Computed values

| formula | symmetry | system | method | remark | result |
|---|---|---|---|---|---|
| La3RuGe2 | Pnma | - | DFT-r2SCAN | - | magnetic moment 0.0 μ_B/atom |
| Ni2VGe | P63/mmc | - | DFT-r2SCAN | - | average volume per atom 12 Å^3/atom |
| Mn2OF2 | C2/c | - | r2SCAN+U | - | ρ_calc 4.33 g/cc |
| Zn2TiWN4 | P63/mmc | - | DFT-r2SCAN | - | ρ_calc 8.24 g/cc; crystal binding energy relative to isolated atoms 5.04 eV per atom; total density of states (TDOS) at EF 0.258 per eV per atom |
| kesterite Cu2ZnSiS4 | I-4 | - | DFT-r2SCAN | - | magnetic moment 0.0 μ_B/atom |
| SbF3 | Ama2 | - | DFT-HSE06 | - | calculated smallest valence-to-conduction band separation at the same k-point 6.34 eV |
| MgPo (magnesium polonide) | P63mc | - | DFT-HSE06 | - | calculated smallest valence-to-conduction band separation at the same k-point 1.85 eV |
| ZrTa2O6 | P42/mnm | - | DFT-HSE06 | - | calculated smallest valence-to-conduction band separation at the same k-point 0.89 eV; ρ_calc 8.39 g/cc; energy relative to competing phases 109 meV per atom |
| Ru2InSb5 | P21 | - | r2SCAN+rVV10 | - | enthalpy of formation -0.2 eV per atom |
| B2O2S | R32 | - | diffusion Monte Carlo on cohesion (with LDA's fixed nodes) | - | atomisation energy per atom calculated with diffusion QMC 5.97 eV per atom |
| TaCo6Ga(110) surface | Fm-3m | - | DFT-r2SCAN | - | surface energy 2.4 J/m^2 |
| TaCo2As3 | P-6 | - | r2SCAN+rVV10 | the magnetic order is undecided | magnetic moment 0.0 μ_B/atom |
| La2Rh3C2 | P21/c | - | DFT-r2SCAN | - | enthalpy of formation -0.5 eV per atom |
| Na3FeMo2O9 | R3m | - | r2SCAN+U | - | ρ_calc 3.76 g/cc; energy relative to competing phases 41 meV per atom |
| IrOs2O6 | P42/mnm | plane: (0 0 1), along: 1 0 0 | DFT-PBEsol | - | τ_ideal 33.0 GPa; shear strain corresponding to the ideal shear strength 35 % |
| Nb2S5 | P21/m | - | r2SCAN+rVV10 | - | magnetic moment 0.0 μ_B/atom |
| InTaO | Cm | - | DFT-r2SCAN | - | enthalpy of formation -1.4 eV per atom |
| Hg3BeS4 | Pmn21 | - | r2SCAN+rVV10 | - | ρ_calc 6.95 g/cc; energy relative to competing phases 49 meV per atom; crystal binding energy relative to isolated atoms 2.74 eV per atom |
| Cu3VO6 | P-1 | - | DFT-r2SCAN | - | ρ_calc 5.23 g/cc; energy relative to competing phases 31 meV per atom; crystal binding energy relative to isolated atoms 4.66 eV per atom |
| NiCr3O6 | R3 | - | r2SCAN+U | - | enthalpy of formation -2.0 eV per atom |
| SrLa5Ni2N6 | P4/nmm | - | DFT-r2SCAN | - | average volume per atom 18 Å^3/atom |
| CuIn2GeO6 | Amm2 | - | DFT-r2SCAN | the magnetic order is undecided | highest magnetic moment on any atom 0.68 Bohr magnetons; magnetization 0.03 T; abs(P(EF)) 41 %; energy gain of the FM state over the most stable alternative spin configuration -1 meV per magnetic atom |
| Ag2MgO2 | P41212 | - | r2SCAN+rVV10 | - | average volume per atom 14 Å^3/atom |
| CaFeC2 | Cc | - | DFT-r2SCAN | - | calculated smallest valence-to-conduction band separation at the same k-point 0.36 eV |